Computed values

formula, symmetry, system, method, remark, result
wurtzite GaN with 8.33% La on the cation sublattice, -, "(0001) film at -3% biaxial strain, one quasi-random Ga44La4N48 cell", r²SCAN, not checked against measurements, longitudinal sound speed along c at open circuit 7.67 km/s
"Si0.5Ge0.5(100)-(2×1), with one H on each dimer atom, then modified (added HF: 1.6 per nm²)", -, "recoil ejection of GeH2 from the surface, kick along the outward normal to the group GeH2 as a whole, which has 1 Ge-Ge and 1 Ge-Si bonds to the surface and whose Ge lies 1.34 Å below the highest atom, 1.22 nm² cell at 0 K, one trajectory after a recoil of 5.498 eV", r2SCAN molecular dynamics, -, kinetic energy of the GeH2 along the normal (at 14.8 fs) 4.64 eV; kinetic energy of the GeH2 along the normal (at 29.8 fs) 3.19 eV; kinetic energy of the GeH2 along the normal (at 49.3 fs) 1.69 eV; kinetic energy of the GeH2 along the normal (at 80.8 fs) 0.61 eV; kinetic energy of the GeH2 along the normal (at 131.8 fs) 0.26 eV
SiBr2I adsorbed on Si-terminated t-WSi2(112), -, -, RPBE//rev-vdW-DF2, the same calculation in rev-vdW-DF2 missed its lab check, "formation energy (against HBr(g), SiH4(g), HI(g) and H2(g)) -2.55 eV"
PbPt2O4, #2, "r2SCAN structure, axes a < b < c", r²SCAN, -, mean Fermi velocity 4.25 ×10⁵ m/s
"near-interface trivalent carbon defect (C in place of a top-layer Si, bound to three C) in model 4 of the polar-face SiO2/4H-SiC stack", -, "0.9 Å into the 4H-SiC from interface 1, the Si face, (0001), of 4H-SiC against SiO2, total charge 0, reaction: C• + HF → C-F + H", RPBE + transition-state theory with a kT/h prefactor, one path at one site in one model; not checked against measurements, log10 of the zero-point-corrected forward rate per second (at 125 °C) -15.3; log10 of the zero-point-corrected forward rate per second (at 400 °C) -3.6; log10 of the zero-point-corrected reverse rate per second (at 125 °C) 4.4; log10 of the zero-point-corrected reverse rate per second (at 400 °C) 8.1
an isolated pair of neutral O and Cd atoms, -, "lowest electronic state found, relative to the separate atoms", scalar-relativistic CCSD(T), not checked against measurements, interaction energy (1.8 Å apart) -0.711 eV; interaction energy (2 Å apart) -0.801 eV
"TiN(111) ending in a complete oxygen layer at the would-be nitrogen sites, with every third O atom bonded to H", -, "reaction O-H* + Hf(NO3)4 → O-Hf(NO3)3* + HNO3, 0.93 nm² cell", RPBE//r2SCAN+rVV10, not checked against measurements; the gaseous product is hardly bound there, reaction energy (from the separated reactants to the adsorbed products) 1.60 eV
polar o-phase (Pca21) Hf0.5Zr0.5O2 (101) film with 8 layers of metal ions and vacuum on both sides, -, "polar axis c, Hf and Zr in alternate planes, bare", r2SCAN+rVV10, not checked against measurements, spacing between cation layers 1 and 2 (counted from the polarization's positive face) 1.347 Å; spacing between cation layers 2 and 3 (counted from the polarization's positive face) 2.061 Å; spacing between cation layers 3 and 4 (counted from the polarization's positive face) 1.721 Å; spacing between cation layers 4 and 5 (counted from the polarization's positive face) 1.838 Å; spacing between cation layers 5 and 6 (counted from the polarization's positive face) 1.863 Å; spacing between cation layers 6 and 7 (counted from the polarization's positive face) 1.930 Å
α-Si3N4, P31c, "Pb on Si's site, on the 6c site with 4 N neighbours at a mean 1.74 Å", r2SCAN with HSE06 band edges, "spin-orbit coupling matters here, and is left out; the host's gap may be too narrow", transition level above valence band (0/-2) 3.31 eV; transition level below conduction band (0/-2) 2.82 eV
clean Ge(001)-(2×1) surface, -, "reaction N (adatom) + Ge (top layer) → N (top layer) + Ge (adatom) (an adatom's exchange into the top layer), 2.56 nm² cell", RPBE//r2SCAN+rVV10, not checked against measurements, reaction energy -0.12 eV
monoclinic HfO2, #14, "P_O center, on the O site with 3 Hf neighbours at a mean 2.08 Å, net spin 1 μB at charge 0 and 0 μB at charge -1", HISS, one charge is never the lowest (negative U); such values missed their lab check, vertical emission energy if radiative (electron capture at charge 0) 1.66 eV; vertical photoionization energy (electron release from charge -1) 3.68 eV
amorphous gallium zinc oxide with an atomic Ga:Zn ratio of 1:5, -, "Zn atom (bonded to 4 O; 3.42 Å from the defect) at an O vacancy holding two H (charge 0; as two H on metals; the missing O was bonded to 4 Zn; nearest metals Zn at 1.7 Å, Zn at 1.8 Å, Zn at 2.8 Å, Zn at 2.9 Å and Zn at 3.7 Å)", r²SCAN, such values missed their lab check; a learned potential made the glass, quadrupole coupling C_Q of ⁶⁷Zn -15.1 MHz; field-gradient asymmetry η 0.81
"aqueous conversion of [Fe(C2H7O7P2)(H2O)4]²⁺ (octahedral, sextet, ligand bound by 2 phosphoryl O, protonated at alcohol O and phosphoryl O ×3) to [Fe(C2H7O7P2)(H2O)5]²⁺ (octahedral, sextet, ligand bound by 1 phosphoryl O, protonated at alcohol O and phosphoryl O ×3)", -, "balanced by liquid water; ligand, in any protonation state: 1-hydroxyethane-1,1-diphosphonate", r2SCAN-D4/SMD//B3LYP-D4 with no outer waters, not checked against measurements, standard Gibbs energy change at 25 °C 4.2 kJ/mol
4-layer stack of InSe in AbbA BaaB AbbA BaaB stacking, -, "sites lettered from the bottom, anions in capitals", HSE06 on r2SCAN+rVV10 geometries, not checked against measurements, calculated band gap 1.54 eV
Si4O5N2-on-silicon system with (001) substrate orientation, -, "interstitial H (charge +1; 1.0 Å into the Si from the interface; nearest its centre are H at 0.0 Å, Si at 1.6 Å and Si at 1.7 Å) in a stack", PBEsol on HSE06 geometries, atoms' shifts narrowly missed their lab check; one small model of the interface, "initial-state O 1s binding-energy shift caused by the defect (one atom 3.9 Å from the defect's centre) 0.38 eV; initial-state Si 2p binding-energy shift caused by the defect (one atom 4.2 Å from the defect's centre, the lower in value of 2 sorts there) 0.31 eV; initial-state Si 2p binding-energy shift caused by the defect (one atom 4.2 Å from the defect's centre, the higher in value of 2 sorts there) 0.40 eV"
"aqueous conversion of [Nb(C6H6O7)(OH)3] (distorted octahedral, singlet, ligand bound by 1 alcohol O and 2 carboxyl O, protonated at carboxyl O ×2) to [Nb(C6H6O7)(OH)3(H2O)] (octahedral, singlet, ligand bound by 1 alcohol O and 1 carboxyl O, protonated at carboxyl O ×2)", -, "balanced by liquid water; ligand, in any protonation state: citrate", LC-ωPBE-D3(BJ)/SMD//B3LYP-D4 with no outer waters, not checked against measurements, standard Gibbs energy change at 25 °C 14.5 kJ/mol
acetylacetone (enol) adsorbed on bare β-Ga2O3(010), -, "coverage 0.73 per nm², reacted: split into C5H7O2 (on Ga) and H (on O), 1 O-H bond opened", rev-vdW-DF2//r2SCAN+rVV10, "the surface is metastable, as it has a lower form; other products may be lower", reactive adsorption energy from the gas (negative if exothermic) -2.81 eV
the reaction Ti(CH3)2* → Ti(CH2)(CH3)* + H* on Si-terminated C54-TiSi2(111), -, -, harmonic transition-state theory on optB88-vdW//rev-vdW-DF2, the same calculation in rev-vdW-DF2 missed its lab check on barriers, "log10 of the forward rate constant in s⁻¹ (200 °C) 1.8; log10 of the forward rate constant in s⁻¹ (300 °C) 3.5; log10 of the forward rate constant in s⁻¹ (400 °C) 4.7; log10 of the backward rate constant in s⁻¹ (300 °C, per site at unit coverages) 4.2"
amorphous indium zinc oxide with an atomic In:Zn ratio of 1:1, -, "Zn atom (bonded to 5 O; to 4 O without the defect; 2.64 Å from the defect) at interstitial H (charge +1; as a hydroxyl; nearest metals Zn at 2.5 Å, In at 2.6 Å, In at 2.6 Å, Zn at 2.6 Å and Zn at 2.9 Å)", HSE06 on r2SCAN geometries, such values missed their lab check; a learned potential made the glass; includes a lasting rearrangement of the glass, quadrupole coupling C_Q of ⁶⁷Zn 15.0 MHz
O vacancy in a Ti3AlC(001)/amorphous HfO2/Ti3AlC(001) stack, -, "7.4 Å from the electrode's outer plane at interface 2, in the amorphous HfO2, at a site bonded to 3 Hf, 7.2×10¹³ per cm²", r²SCAN, one site in one model; the oxide holds a little charge at the Fermi level, charge state at the electrode's Fermi level 0.00 e
La2Ni2In, #55, "r2SCAN structure, axes c < a < b", r2SCAN with spin–orbit coupling, -, mean Fermi velocity 3.48 ×10⁵ m/s
amorphous SiO2 surface with an OH density of 4.1 nm⁻², -, "reaction Mo(CO)6 → Mo(CO)5* + CO, 1.45 nm² cell", r2SCAN+rVV10, not checked against measurements; one patch of a glass that a learned potential made; the slab has a lower form, reaction energy (from the separated reactants to the adsorbed products) 0.15 eV; reaction energy (from the separated reactants to the separated products) 0.25 eV; desorption energy of the gaseous product 0.11 eV
c-Si, -, "V_Si-V_Si, net spin 1 μB at charge -1 and 0 μB at charge -2", DD-r2SCAN, "the spin is unsure; may be a broken-symmetry spin state; such barriers missed their lab check, and real ones can be far lower", Marcus capture barrier (electron capture at charge -1) 0.01 eV; Marcus capture barrier (hole capture at charge -2) 0.82 eV
Cu3Au-type TiIr3, -, r2SCAN structure, r²SCAN, -, mean Fermi velocity 5.89 ×10⁵ m/s